rVV10 predicts that ZnAs₂F₁₂ [P1̄] has an E_f of -2.16 eV atom⁻¹. HSE06 hybrid DFT gives ordered Ba₄AgAs₀.₅P₀.₅ [C2/m] (remark: doubtful: it includes the strain energy of another functional's geometry) an E_f of -0.53 eV atom⁻¹. PET-OMat-S (machine-learned potential) predicts that NbWSe₄ [Pmma] (remark: doubtful: it includes the strain energy of another functional's geometry) has an E_f of -0.70 eV atom⁻¹. DFT (PBEsol) gives RuZnO₄ [P2/c] an E_f of -1.05 eV atom⁻¹.